Calculated properties

[HSE] LiLu3O5 in C2: computed direct gap E_g^dir = 5.89 eV, mass per unit volume = 8.64 g/cm^3, ΔE vs. competing phases = 48 meV/atom
[HSE] RbAg3HgS2 in P-3m1: computed direct gap E_g^dir = 0.89 eV
[HSE] LiAl(CN2)2 in C2/m: computed direct gap E_g^dir = 5.13 eV, mass per unit volume = 2.41 g/cm^3
[r2SCAN+U] Tl2AgNiF5 in P4/mmm: computed direct gap E_g^dir = 2.02 eV
[HSE] Tl2Hf3O7 in P2_1/m: computed direct gap E_g^dir = 3.68 eV, computed SOC-corrected band gap = 3.32 eV, mass per unit volume = 8.39 g/cm^3, ΔE vs. competing phases = 60 meV/atom
[r²SCAN] Cs2TcCl6 in Fm-3m: computed direct gap E_g^dir = 2.23 eV
[HSE] Rb2TeO4 in I4/mmm: computed direct gap E_g^dir = 3.80 eV
[rev-vdW-DF2] LiPbF3 in R-3: computed direct gap E_g^dir = 4.24 eV
[HSE] PbHgF8 in C2/m: computed direct gap E_g^dir = 2.07 eV
[HSE] Cs2HgSnPo4 in C2: computed direct gap E_g^dir = 1.20 eV
[HSE] NaZrSbO in P4/nmm: computed direct gap E_g^dir = 0.76 eV
[GGA-PBE] NaHF2 in I-4m2, no spin: computed direct gap E_g^dir = 6.43 eV